According to r2SCAN with semicore states, an O atom (bonded to 4 In at 2.13 to 2.44 Å) in amorphous In-Zn oxide (In:Zn = 5:1) (defect-free, quenched sample 7) (remark: such values missed their lab check; a learned potential made the glass) has a ¹⁷O quadrupolar coupling constant C_Q of 2.13 MHz.
At the HSE06 on r2SCAN geometries level, an O atom (bonded to 2 In and 2 Zn; 3.01 Å from the defect) at an O vacancy (charge 0; the missing O was bonded to 1 In and 3 Zn; nearest metals Zn at 1.7 Å, Zn at 1.8 Å, In at 2.2 Å, Zn at 2.7 Å and In at 3.0 Å) in amorphous indium-zinc oxide (1:2 In:Zn) (remark: such values missed their lab check; a learned potential made the glass; it may ionize in a larger cell; includes a lasting rearrangement of the glass) shows a ¹⁷O quadrupolar coupling constant C_Q of 1.61 MHz.
According to HSE06 on r2SCAN geometries, an O atom (bonded to 3 In and 1 Zn; 3.48 Å from the defect) at two interstitial H from a split H2 (charge 0; as one H on metal and a hydroxyl; the metals nearest to either H are Zn at 1.8 Å, In at 2.0 Å, Zn at 2.5 Å, In at 2.6 Å and In at 2.6 Å) in amorphous indium-zinc oxide (2:1 In:Zn) (remark: such values missed their lab check; a learned potential made the glass) has a ¹⁷O quadrupolar coupling constant C_Q of 3.46 MHz.
At the LAK on r2SCAN geometries level, an O atom (bonded to 1 In and 2 Ga at 1.84 to 2.10 Å) (the higher in coupling of 2 such) in amorphous In-Ga-Zn oxide (In:Ga:Zn = 2:3:1) (defect-free, quenched sample 4) (remark: such values missed their lab check; a learned potential made the glass) shows a ¹⁷O quadrupolar coupling constant C_Q of 4.30 MHz.
At the LAK on r2SCAN geometries level, an O atom (bonded to 2 Ga; to 2 Ga and 1 Zn without the defect; 1.68 Å from the defect) at interstitial H (charge -1; as a hydroxyl; nearest metals Zn at 2.4 Å, Zn at 2.4 Å, Ga at 2.6 Å, In at 2.7 Å and Ga at 3.0 Å) in amorphous multicomponent oxide with In, Ga and Zn cations in a mole ratio of 1:3:6 (remark: such values missed their lab check; a learned potential made the glass; metals trap two of the electrons, and in HSE06 such forms are almost never as stable as charge +1; includes a lasting rearrangement of the glass) shows a ¹⁷O quadrupolar coupling constant C_Q of -4.52 MHz.
At the r2SCAN with semicore states level, an O atom (bonded to 3 In and 1 Zn at 2.00 to 2.37 Å) in amorphous multicomponent oxide with In, Ga and Zn cations in a mole ratio of 5:1:3 (defect-free, quenched sample 5) (remark: such values missed their lab check; a learned potential made the glass) shows a ¹⁷O quadrupolar coupling constant C_Q of 1.20 MHz.
At the r2SCAN with semicore states level, an O atom (bonded to 4 Zn at 1.94 to 2.01 Å) in amorphous Ga-Zn oxide (Ga:Zn = 1:1) (defect-free, quenched sample 4) (remark: such values missed their lab check; a learned potential made the glass) shows a ¹⁷O quadrupolar coupling constant C_Q of 2.67 MHz.
According to r2SCAN with semicore states, an O atom (bonded to 3 In and 1 Zn at 2.00 to 2.18 Å) in amorphous multicomponent oxide with In, Ga and Zn cations in a mole ratio of 4:1:1 (defect-free, quenched sample 5) (remark: such values missed their lab check; a learned potential made the glass) has a ¹⁷O quadrupolar coupling constant C_Q of 1.60 MHz.
According to r²SCAN, an O atom (bonded to 1 In, 1 Ga and 1 Zn; 2.63 Å from the defect) at an O vacancy (charge +2; the missing O was bonded to 3 In and 1 Zn; nearest metals In at 2.2 Å, In at 2.4 Å, In at 2.4 Å, Zn at 2.9 Å and Ga at 3.5 Å) in amorphous In-Ga-Zn oxide (In:Ga:Zn = 2:1:1) (remark: such values missed their lab check; a learned potential made the glass; includes a lasting rearrangement of the glass) has a ¹⁷O quadrupolar coupling constant C_Q of 4.62 MHz and an EFG asymmetry parameter η of 0.89.
At the r2SCAN with semicore states level, an O atom (bonded to 1 In and 3 Zn at 1.97 to 2.09 Å) in amorphous indium-zinc oxide (1:3 In:Zn) (defect-free, quenched sample 7) (remark: such values missed their lab check; a learned potential made the glass) shows a ¹⁷O quadrupolar coupling constant C_Q of 3.52 MHz.
According to LAK on r2SCAN geometries, an O atom (bonded to 3 In; 2.82 Å from the defect) at an O vacancy (charge 0; the missing O was bonded to 2 In and 1 Ga; nearest metals In at 1.7 Å, Ga at 1.9 Å, In at 2.4 Å, In at 3.4 Å and In at 3.4 Å) in amorphous In-Ga oxide (In:Ga = 2:1) (remark: such values missed their lab check; a learned potential made the glass; it may ionize in a larger cell) has a ¹⁷O quadrupolar coupling constant C_Q of 4.59 MHz.
According to LAK on r2SCAN geometries, an O atom (bonded to 1 In and 3 Zn at 1.95 to 2.13 Å) in amorphous In-Zn oxide (In:Zn = 1:5) (defect-free, quenched sample 5) (remark: such values missed their lab check; a learned potential made the glass) has a ¹⁷O quadrupolar coupling constant C_Q of -2.33 MHz.
At the LAK on r2SCAN geometries level, an O atom (bonded to 1 In and 2 Ga; 2.95 Å from the defect) at an O vacancy with one H 3.4 Å away (charge -1; as H on metal; the missing O was bonded to 1 Ga and 3 Zn; the metals nearest to the vacant site are Zn at 1.5 Å, Ga at 1.6 Å, Zn at 2.8 Å, Zn at 3.3 Å and Zn at 3.4 Å) in amorphous multicomponent oxide with In, Ga and Zn cations in a mole ratio of 1:1:2 (remark: such values missed their lab check; a learned potential made the glass; metals trap two of the electrons, and in HSE06 such forms are almost never as stable as charge +1) shows a ¹⁷O quadrupolar coupling constant C_Q of 5.46 MHz.
At the LAK on r2SCAN geometries level, an O atom (bonded to 3 Ga; 2.94 Å from the defect) at an O vacancy (charge +2; the missing O was bonded to 3 Ga; nearest metals Ga at 2.2 Å, Ga at 2.6 Å, Ga at 2.6 Å, Ga at 3.1 Å and Ga at 3.2 Å) in amorphous In-Ga oxide (In:Ga = 1:2) (remark: such values missed their lab check; a learned potential made the glass; includes a lasting rearrangement of the glass) shows a ¹⁷O quadrupolar coupling constant C_Q of 4.98 MHz.
According to HSE06 on r2SCAN geometries, an O atom (bonded to 2 Ga and 1 Zn; 2.73 Å from the defect) at an O vacancy (charge 0; the missing O was bonded to 2 Ga and 1 Zn; nearest metals Zn at 1.6 Å, Ga at 1.7 Å, Ga at 1.7 Å, Ga at 3.2 Å and Ga at 3.7 Å) in amorphous Ga-Zn oxide (Ga:Zn = 5:1) (remark: such values missed their lab check; a learned potential made the glass) has a ¹⁷O quadrupolar coupling constant C_Q of 5.48 MHz.
According to r²SCAN, an O atom (bonded to 1 Ga and 3 Zn; 3.75 Å from the defect) at an O vacancy with one H 2.7 Å away (charge -1; as H on metal; the missing O was bonded to 1 In and 3 Zn; the metals nearest to the vacant site are In at 1.4 Å, Zn at 2.2 Å, Zn at 2.4 Å, Zn at 3.0 Å and In at 3.2 Å) in amorphous InGaZnO4 (remark: such values missed their lab check; a learned potential made the glass; metals trap two of the electrons, and in HSE06 such forms are almost never as stable as charge +1; includes a lasting rearrangement of the glass; the sign means little, as η is near 1) has a ¹⁷O quadrupolar coupling constant C_Q of 3.50 MHz and an EFG asymmetry parameter η of 0.93.